First-principles data

Within AMSET without the carriers' screening of phonons (r2SCAN's bands fitted to HSE06's, with spin-orbit coupling), CuBe₂GaTe₄ in I-42m, No. 121 is found to have a ratio of POP to total scattering rate for holes in the pristine crystal at T = 600 K of 93 %, an AMSET p-type PF_best/PF_worst at 600 K and the optimal doping for the best axis of 1.0, a p-type PF_max (AMSET, best axis, 600 K) of 22.3 μW/(cm K²), an AMSET-predicted p-type electrical conductivity at a carrier density of 10¹⁹ cm⁻³ and T = 600 K of 102 S/cm and a hole mobility at p = 10¹⁹ cm⁻³ and 600 K (AMSET) of 64 cm2/V·s.